Calculated properties

MS-PBEl predicts that a (110)-oriented intermetallic Ir5Pt surface (P4/mmm) (t_film = 7.7 Å) has a work function of 5.6 eV.